Simulation summary

Crystal  Symmetry  System  Theory  Remark  Result
CN2Ti2Zr  No. 156  substitutional boron on the nitrogen site (B_{N}) (next to 6 Ti), 25% B doping  PBEsol  -  electronic density of states near the Fermi level (within about 0.4 eV) 0.321 states/eV per atom
Ge2S5Sc2  No. 164  nanosheet, 2-layer stack  AM05  -  EA 4.98 eV
Ga3PAsSb  P3m1  (11-20) surface, 6.2 Å film  MS2  doubtful: it includes the strain energy of another functional's geometry  surface energy per unit area 0.67 J m-2
ordered InP0.75Sb0.25  No. 121  -  PBEsol  -  ΔHf -0.15 eV/atom
ordered W0.5Mo0.5N  No. 194  neutral tungsten-site vacancy (V_{W}), 32-atom cell, chemical potentials of the pure elements  PET-MAD-S 1.6 (machine-learned potential)  -  formation enthalpy -0.70 eV
Al4PAs3  Cm  (010) surface, 6.0 Å film  PBE0@PBE  -  calculated smallest valence-to-conduction band gap at the same k-point 2.549 eV
Zr3NbW2N6  Cm  -  MACE-MPA-0 (machine-learned potential)  -  ΔHf -0.92 eV/atom
C1b MnPtSb (1 1 0)  -  11.0 Å thick film  PBEsol  -  WF 4.45 eV